Within hybrid DFT (HSE06), Mg on Si's site in 3C-SiC (F-43m) (3C polytype, charge 0, spin 1, about C3v symmetry, nucleus: Si with 4 C at 1.89 Å, 3.43 Å from the atom with the most spin, mean of 3 alike) (remark: the isotropic part lacks core polarization) is found to have a smallest-magnitude principal value of the ²⁹Si hyperfine tensor of 1.62 MHz, a median-magnitude eigenvalue of A(²⁹Si) of 1.99 MHz and a ²⁹Si HF tensor principal value A_ii (largest in magnitude) of 2.11 MHz.